DFT results

When Na6S2HCl (C2) is calculated with PET-OMat-S (machine-learned potential), the heat of formation is -0.95 eV atom⁻¹.